We ran PBEsol+DMFT on monoclinic MoHfGe₄ in C2/m, #12 and found that its calculated bandgap is 0.00 eV.
We ran HISS on Ta3W2Ru in Cmm2 and found that its calculated bandgap is 0.00 eV.
When trigonal V₄Ta₂C₃N₃ in P3m1, #156 (on the lattice of Ta2Nb4C3N3) is calculated with HSE, the calculated bandgap is 0.00 eV.
When triclinic W₂CuYO₈ in P-1, #2 is calculated with DSH, the calculated bandgap is 3.28 eV.
We ran HSE on tetragonal Cd₄BeSe₅ in I-4, #82 (on the lattice of BeHg4Se5) and found that its calculated bandgap is 1.88 eV.
We ran r²SCAN on tetragonal ZnPt₄Ge₂ in P4/mmm, #123 and found that its calculated bandgap is 0.00 eV.
We ran PBEsol+DMFT on rhombohedral VSnS₄ in R3m, #160 (on the lattice of SnMoS4) and found that its calculated bandgap is 0.00 eV.
When unstrained TiO2 (phase not stated) is measured, the band gap is 3.0 eV (bulk). When TiO2 in Pna21 (-2% uniaxial strain along [010]) is calculated with WC, the calculated bandgap is 3.32 eV.